| Crystal | System | Functional | Remark | Result |
|---|---|---|---|---|
| the transition state for diffusion of N into the Si-terminated C54-TiSi2(111) surface | axes a < b < c, 1.5 N atoms/nm², between its most stable site on the surface and that up to 2.15 Å deep | rev-vdW-DF2 | the clean surface is partly reconstructed | signed vertical distance of N above the clean slab's top atoms -0.15 angstrom; shortest d(N–Si) 1.77 angstrom; shortest d(N–Ti) 1.97 angstrom; Bader effective charge of N -1.62 e |
| Cu(111) with subsurface interstitial N | areal nitrogen concentration 2.0 nm⁻², lowest-energy configuration with the atom in the first 2.15 Å below the surface | rev-vdW-DF2 | - | signed vertical distance of N above the clean slab's top atoms -0.76 angstrom; shortest d(N–Cu) 1.88 angstrom; Bader effective charge of N -1.10 e |
| N_Al defect 2.2 Å beneath the Al/Rh-terminated (110) surface of RhAl | optimized geometry has N off its nominal site | rev-vdW-DF2 | - | signed vertical distance of N above the clean slab's top atoms -0.91 angstrom; N off-centering distance 1.75 angstrom; shortest d(N–Al) 1.88 angstrom; shortest d(N–Rh) 1.98 angstrom; Bader effective charge of N -1.22 e; max. host atom displacement 0.60 angstrom |
| transition state of nitrogen in-diffusion at the (100) surface of rhodium | between the most stable adsorbed and absorbed (≤ 2.15 Å deep) states of N, at 1.7 atoms/nm² | rev-vdW-DF2 | - | signed vertical distance of N above the clean slab's top atoms -0.27 angstrom; shortest d(N–Rh) 1.85 angstrom; Bader effective charge of N -0.74 e |